Task: estimate the r2SCAN result for Sn2Ge4Te3Se3 [Cm] (remark: doubtful: it includes the strain energy of another functional's geometry).
Answer: mixing enthalpy with respect to Cm SnGe₂Te₃ and Cm SnGe₂Se₃ 4.349 meV atom⁻¹